{"formula": "c-BN", "case": "O interstitial, neutral", "xc": "PBEsol", "remark": "from a small supercell, whose images affect the defect strongly", "distance from O to N (the nearest N) [Å]": 1.31, "stretching force constant between O and N (the nearest N) [eV/Å²]": 51.8, "distance from O to B (the 2 nearest B) [Å]": 1.43, "stretching force constant between O and B (the 2 nearest B) [eV/Å²]": 19.0}